Simulation summary

r2SCAN meta-GGA run on Ho2RuB6 (Pbam), neutral V_Ho, Wyckoff position 4g (0.06, 0.13, 0), Ho-rich limit finished: defect formation energy = 4.49 eV
r2SCAN meta-GGA run on IrVO5 (C2/c), neutral v_O, Wyckoff 4e, x = 0, y = 0.95, z = 0.25, oxygen-rich growth conditions finished: defect formation energy = 2.01 eV
r2SCAN meta-GGA run on HfFeSi (Pnma), neutral V_Si, μ_Si at the Si-rich limit finished: defect formation energy = 3.70 eV
r2SCAN meta-GGA run on Rh8Zn5B4 (Cmmm), neutral V_B, μ_B at the B-rich limit finished: defect formation energy = 0.88 eV
r2SCAN meta-GGA run on WGe2 (tungsten digermanide) (Pnma), neutral V_Ge, 4c site (0.13, 0.25, 0.46), under Ge-rich conditions finished: defect formation energy = 2.24 eV
r2SCAN meta-GGA run on θ-CuGa2, neutral V_Ga, μ_Ga at the Ga-rich limit finished: defect formation energy = 0.95 eV
r2SCAN+rVV10 run on Mg3CdTe4 (P-43m), neutral V_Mg, μ_Mg at the Mg-rich limit finished: defect formation energy = 4.35 eV
r2SCAN meta-GGA run on beta-FeB (Pnma), neutral B vacancy, B-rich finished: defect formation energy = 0.92 eV
r2SCAN meta-GGA run on anatase (titanium(IV) oxide), neutral V_O, μ_O at the O-rich limit finished: defect formation energy = 4.40 eV
r2SCAN meta-GGA run on CaCu2Si2 (I4/mmm), neutral V_Si, μ_Si at the Si-rich limit finished: defect formation energy = 2.08 eV
r2SCAN+U run on orthorhombic bismuth iron oxide, neutral V_O, under oxygen-rich conditions, 8d position at fractional coordinates 0.2, 0.55, 0.69 (remark: Another defect let the crystal relax to a form that is 4 meV per atom lower, so the crystal is unstable at 0 K) finished: defect formation energy = 3.58 eV
r2SCAN meta-GGA run on LaNiSi (I4_1md), neutral V_Si, μ_Si at the Si-rich limit finished: defect formation energy = 2.43 eV
r2SCAN meta-GGA run on Sr2Cu2CoO2S2 (I4/mmm), neutral O vacancy, O-rich finished: defect formation energy = 4.74 eV
r2SCAN+rVV10 run on Cu2InAlTe4 (I-42m), neutral V_Cu, μ_Cu at the Cu-rich limit finished: defect formation energy = 0.17 eV
r2SCAN meta-GGA run on Ag2MgSnS4 (I-4), neutral Mg vacancy, Mg-rich finished: defect formation energy = 5.08 eV
r2SCAN meta-GGA run on YZnGe (P6_3/mmc), neutral V_Y, 2b lattice site, (x, y, z) = (0, 0, 0.25), Y-rich chemical potential limit finished: defect formation energy = 2.92 eV
r2SCAN meta-GGA run on monoclinic AlNbO4 (C2/m), neutral Nb vacancy, Nb-rich finished: defect formation energy = 13.10 eV
r2SCAN meta-GGA run on Sr3Si2B6O16 (P-1), neutral O vacancy, site 2i at 0.29 0.98 0.68, O-rich finished: defect formation energy = 6.00 eV
r2SCAN meta-GGA run on YGe3 (Cmcm), neutral V_Ge, 4c site (0, 0.81, 0.25), under Ge-rich conditions finished: defect formation energy = 1.27 eV
r2SCAN meta-GGA run on PrFeGe3 (I4mm), neutral V_Ge, under Ge-rich growth conditions, 2a site at x = 0, y = 0, z = 0.56 finished: defect formation energy = 1.40 eV
r2SCAN meta-GGA run on Lu6Ge4O17 (P2/c), neutral O vacancy, site 2e at 0 0.53 0.25, O-rich finished: defect formation energy = 3.49 eV
r2SCAN meta-GGA run on MnFe4B2P (I4/mcm), neutral V_Fe, μ_Fe at the Fe-rich limit finished: defect formation energy = 1.35 eV
r2SCAN+rVV10 run on hexagonal boron nitride, neutral V_N, μ_N at the N-rich limit finished: defect formation energy = 8.11 eV
r2SCAN+U run on La3MoO7 (P2_12_12_1), neutral V_O, under O-rich growth conditions, 4a site at x = 0.21, y = 0.96, z = 0.87 finished: defect formation energy = 3.92 eV
r2SCAN meta-GGA run on Ag2GaAlO4 (P-3m1), neutral V_Al, μ_Al at the Al-rich limit finished: defect formation energy = 11.52 eV
r2SCAN+rVV10 run on K4HgAs2 (R-3m), neutral K vacancy, site 6c at 0 0 0.39, K-rich finished: defect formation energy = 1.97 eV
r2SCAN meta-GGA run on NbW5Mo4 (P4/mmm), neutral Nb vacancy, Nb-rich (remark: ends as W on Nb's site beside a vacancy of W) finished: defect formation energy = 3.57 eV
r2SCAN+rVV10 run on Ag2GaAlTe4 (I-4), neutral V_Al, μ_Al at the Al-rich limit finished: defect formation energy = 3.05 eV
r2SCAN meta-GGA run on Rh3Si4 (Pnma), neutral V_Si, 4c site (0.45, 0.25, 0.98), under Si-rich conditions finished: defect formation energy = 0.93 eV
r2SCAN meta-GGA run on La4ZnGa3 (I4/mmm), neutral V_Zn, μ_Zn at the Zn-rich limit finished: defect formation energy = 0.78 eV
r2SCAN meta-GGA run on YPd3S4 (Pm-3n), neutral V_S, μ_S at the S-rich limit finished: defect formation energy = 2.20 eV
r2SCAN meta-GGA run on CaPd5P2 (Immm), neutral V_Ca, μ_Ca at the Ca-rich limit finished: defect formation energy = 3.65 eV